Computed values

1. Pd3PtGe2 (C2/c): mBEEF electronic density of states near the Fermi level (within about 0.4 eV) 0.199 states/eV per atom
2. hexagonal close-packed elemental lithium: r2SCAN electronic density of states near the Fermi level (within about 0.4 eV) 0.447 states/eV per atom
3. GeLa3Pt3 (P-1): r2SCAN unit cell dimension a 4.256 Å, b 5.972 Å, c-axis length 14.30 Å
4. ordered Mg0.5Cd0.5S (010) (Pna2_1), 12.2 Å film: EV93 CBM depth below vacuum 3.07 eV
5. double perovskite strontium iron rhenium oxide (I4/m): r2SCAN+rVV10 (remark: doubtful) electronic density of states near the Fermi level (within about 0.4 eV) 0.223 states/eV per atom, spin polarisation in the vicinity of the Fermi level -99.61 %, maximum spin magnetic moment on a single atom 3.851 Bohr magnetons
6. HfTa4VC4 (P2/m), S substituting for C (next to 2 Hf, 3 Ta and 1 V), 1 in 16: r2SCAN+D3(BJ)-ATM ΔE_sub 1.19 eV
7. Cu4Fe3GaS8 (C2): MACE-MPA-0 (machine-learned potential) (remark: not the ground state) average volume per atom 18.3 Å^3/atom
8. AmP (Fm-3m), (110) surface, 10.0 Å film: HSEsol (remark: doubtful: it includes the strain energy of another functional's geometry) surface energy 0.93 J/m²
9. Hf4SSe9Ti (Cm), 2D slab, 2 layers: PET-OMAD-S+D3(BJ) (machine-learned potential) energy of cleavage 0.77 J/m²
10. Fe3Ni5 (Cmmm): PBEsol K0 222 GPa
11. Mg3Nb6O11 (P-3m1), Li substituting for Nb (Li_Nb), 1 in 12: HSE06 calculated HOMO-LUMO energy gap ΔEHL 0.000 eV
12. Cd3Mg2Se2Te3 (010) (Imm2), 4.5 Å film: r2SCAN surface energy 0.30 J/m²
13. GaOSr3 (Pm-3m), neutral Sr-on-Ga antisite defect (Sr_Ga), 40-atom cell: PBEsol electronic density of states near the Fermi level (within about 0.4 eV) 0.613 states/eV per atom
14. MgRhY (P31m), Hf substituting for Y (Hf_Y), 1 in 9: PET-OMat-S (machine-learned potential) ΔE_sub 0.48 eV
15. AuI7Pb2 (100) (P-1), 8.6 Å film: PET-OMAD-S (machine-learned potential) surface energy 0.10 J/m²
16. CrLaS3 (001) (Pnma), 6.5 Å film: PBEsol+SOC net spin moment 0.60 μB/atom
17. AuMg2Sn (110) (P4/mmm), 6.9 Å film: MS-B86bl (remark: doubtful: it includes the strain energy of another functional's geometry) surface energy 0.74 J/m²
18. AuO (C2/c): r2SCAN unit cell dimension a 13.03 Å, b 3.833 Å, c-axis length 5.606 Å
19. rorisite (CaFCl) (P4/nmm), neutral Cl vacancy, under +1.2% of biaxial strain in the (001) plane, 24-atom cell: r2SCAN+rVV10 net spin magnetic moment per cell 1 Bohr magnetons, maximum spin magnetic moment on a single atom 0.022 Bohr magnetons
20. BaSn2Te3 (Pmc2_1): PBEsol (remark: doubtful) reciprocal of the direction-averaged inverse hole effective mass 0.409 mₑ
21. ordered W0.125Mo0.875 (P4/mmm), neutral Mo-on-W antisite defect (Mo_W), 32-atom cell: r2SCAN electronic density of states near the Fermi level (within about 0.4 eV) 0.612 states/eV per atom
22. Al2OZr3 (P4_132), N substituting for O (N_O), 1 in 4: MACE-MPA-0 (machine-learned potential) ΔE_sub 1.93 eV
23. BaBi3LiO12Sr3 (R-3m): MACE-MPA-0+D3(BJ) (machine-learned potential) (remark: doubtful: the cell and its end members may not have kept one structure) alloy formation enthalpy from the Im-3m parent compounds LiBa4Bi3O12 and LiSr4Bi3O12 -0.564 meV/atom
24. Au2Ga2Sn (P63/mmc): r2SCAN+SOC average volume per atom 20.2 Å^3/atom
25. Rb2K4SbBi (P-6m2), Cs substituting for Rb (next to 3 Bi and 6 K), 1 in 6: HSE06 (remark: doubtful: it includes the strain energy of another functional's geometry) ΔE_sub 0.13 eV
26. Co2InY (Pmma), Al substituting for In (Al_In), 1 in 8: PET-OMat-S (machine-learned potential) ΔE_sub -0.24 eV
27. AlAs3Ga3P (Pmm2), Zn substituting for Al (Zn_Al), 1 in 4: PET-MAD-S 1.6 (machine-learned potential) ΔE_sub 0.79 eV
28. AlCs2FH4 (P4/mmm): LDA K0 29 GPa
29. D022 vanadium trialuminide, Sn substituting for Al (Sn_Al) (site 2 of 2), 1 in 27: PBEsol (remark: doubtful: the average over energy may be far from the value at the Fermi level itself, and can even change the other way) electronic density of states near the Fermi level (within about 0.4 eV) 0.330 states/eV per atom
30. La5Zn4Al (P4/mmm), (101) surface, 10.9 Å film: HSE12 WF 3.06 eV
31. CGe6SiSn4 (Cm): PET-MAD-S 1.6 (machine-learned potential) E_f 0.25 eV per atom
32. AgBiSn (11-20) (R-3m), 6.7 Å film: PBEsol WF 4.09 eV